DFT results

According to PBE, hexagonal tungsten(VI) oxide in #191 (remark: doubtful: it includes the strain energy of another functional's geometry) has an energy per atom referenced to the P4/ncc structure of 29.97 meV/atom.